Computed values

formula & system & functional & remark & result \\
\hline
Si(100)-(2×1):H with one H on each dimer atom & etch step (*Ge)(*Si)(*SiH)SiF + HF(g) → (*Si)(*SiH)SiF2 + *GeH (HF breaking the Si-Ge back bond; Ge in place of one of the site's Si neighbours), in-plane supercell area: 1.18 nm2 & transition-state theory on r2SCAN+rVV10 & this method missed its lab check on barriers & log10 of the rate per vacant site in s⁻¹ for barrier crossing from the gas phase, 1 Torr and 25 °C -14.6; log10 of the rate per vacant site in s⁻¹ for barrier crossing from the gas phase, 1 Torr and 250 °C -7.1; log10 of the rate per vacant site in s⁻¹ for barrier crossing from the gas phase, 1 Torr and 600 °C -2.9; log10(k/s⁻¹) from the adsorbed state at 25 °C -10.8; log10(k/s⁻¹) from the adsorbed state at 250 °C -0.9; log10(k/s⁻¹) from the adsorbed state at 600 °C 4.3 \\
H-covered Si(001)-2×1 & reaction GeH4(g) + H* → GeH3* + H2(g) (exchange with a surface group; the molecule's Ge atom gives one of its own H atoms to the leaving group, and takes the surface's) at a surface Ge atom next to Ge, 2.36 nm² cell & transition-state theory on ωB97M-V//r2SCAN+rVV10 with a CCSD(T) cluster correction & not checked against measurements; a lower path may exist & log₁₀ of the rate of crossing the barrier from the gas, per free site, in s⁻¹, at p = 1 Torr and T = 400 °C -9.9; log₁₀ of the rate of crossing the barrier from the gas, per free site, in s⁻¹, at p = 1 Torr and T = 600 °C -6.4; log₁₀ of the rate of crossing the barrier from the gas, per free site, in s⁻¹, at p = 1 Torr and T = 800 °C -4.1; log₁₀ of the rate of crossing the barrier from the gas, per free site, in s⁻¹, at p = 1 Torr and T = 1000 °C -2.6; log10(k/s⁻¹) from the adsorbed state at 400 °C -2.5 \\
β-Si$_{3}$N$_{4}$(0001) surface with 6.0 NH$_{2}$ groups and 6.0 NH groups per nm² & etch step (*N)2(*NH)Si(OH) + HF(g) → (*N)2SiF(OH)···*NH2 (HF adding across the Si-N back bond (to *NH)), lateral cell size: 1.50 nm² & transition-state theory on HSE06-D3(BJ)//r2SCAN+rVV10 with a ωB97M-V cluster correction & r2SCAN+rVV10 missed its lab check on barriers; a higher saddle may lie on the way & base-10 logarithm of the reaction rate in s⁻¹ per unoccupied site, starting from the gaseous reactant at 1 Torr and 250 °C -5.1; base-10 logarithm of the reaction rate in s⁻¹ per unoccupied site, starting from the gaseous reactant at 1 Torr and 600 °C -2.1; log10(k/s⁻¹) for barrier crossing from the adsorbed state at 25 °C -11.4; log10(k/s⁻¹) for barrier crossing from the adsorbed state at 250 °C -1.3; log10(k/s⁻¹) for barrier crossing from the adsorbed state at 600 °C 4.0 \\
H-passivated Ge(111) & reaction SiH2Cl2(g) + H* → SiHCl2* + H2(g) (exchange with a surface group; the two bonds swap partners) at a surface Ge atom, 1.25 nm² simulation cell & transition-state theory on RPBE//r2SCAN+rVV10 & not checked against measurements & log₁₀ of the rate of crossing the barrier from the gas, per free site, in s⁻¹, at p = 1 Torr and T = 300 °C -20.7; log₁₀ of the rate of crossing the barrier from the gas, per free site, in s⁻¹, at p = 1 Torr and T = 400 °C -17.3; log₁₀ of the rate of crossing the barrier from the gas, per free site, in s⁻¹, at p = 1 Torr and T = 500 °C -14.7 \\
α-cristobalite SiO$_{2}$(101) terminated by 4.9 non-geminal single silanol groups per nm² & reaction O-Hf(OMe)3* + H2S → O-Hf(OMe)2(SH)* + MeOH (co-reactant's ligand exchange; following O-H* + Hf(OMe)4 → O-Hf(OMe)3* + MeOH; the grafted Hf is bonded to one O and one OH of the surface), 1.63 nm² simulation cell & transition-state theory on RPBE//r2SCAN+rVV10 & r2SCAN+rVV10 missed its lab check on barriers; the products lie above the transition state & log₁₀ of the rate of crossing the barrier from the gas, per free site, in s⁻¹, at p = 1 Torr and T = 100 °C -2.8; log₁₀ of the rate of crossing the barrier from the gas, per free site, in s⁻¹, at p = 1 Torr and T = 200 °C -1.8; log₁₀ of the rate of crossing the barrier from the gas, per free site, in s⁻¹, at p = 1 Torr and T = 300 °C -1.2; log₁₀ of the rate of crossing the barrier from the gas, per free site, in s⁻¹, at p = 1 Torr and T = 400 °C -0.7 \\
OH-covered m-HfO$_{2}$(001) with 7.6 nm⁻² bridge-bonded OH & etch step *Hf + *OH + HF(g) → *Hf-F + H2O(g) (HF turning OH into H2O), in-plane supercell area: 1.06 nm2 & transition-state theory on r2SCAN+rVV10 & not checked against measurements; the barrier may be largely the molecule's release from another site; the products lie above the transition state & log10 of the rate per vacant site in s⁻¹ for barrier crossing from the gas phase, 1 Torr and 600 °C 4.9; log10(k/s⁻¹) from the adsorbed state at 25 °C 8.3; log10(k/s⁻¹) from the adsorbed state at 250 °C 10.2; log10(k/s⁻¹) from the adsorbed state at 600 °C 11.2 \\
clean Si0.25Ge0.75(001)-2×1, strained to the lattice of Si (−3.0%) & reaction SiH3CH3(g) → SiH2CH3* + H* (dissociative adsorption) at the two atoms of one dimer (bare Si and bare Si), 2.36 nm² cell & transition-state theory on rev-vdW-DF2//r2SCAN+rVV10 & r2SCAN+rVV10 missed its lab check on barriers; one random arrangement of the alloy & log₁₀ of the rate of crossing the barrier from the gas, per free site, in s⁻¹, at p = 1 Torr and T = 300 °C 1.5; log₁₀ of the rate of crossing the barrier from the gas, per free site, in s⁻¹, at p = 1 Torr and T = 400 °C 1.6; log₁₀ of the rate of crossing the barrier from the gas, per free site, in s⁻¹, at p = 1 Torr and T = 500 °C 1.6; log10(k/s⁻¹) from the adsorbed state at 300 °C 8.8; log10(k/s⁻¹) from the adsorbed state at 400 °C 9.3; log10(k/s⁻¹) from the adsorbed state at 500 °C 9.7 \\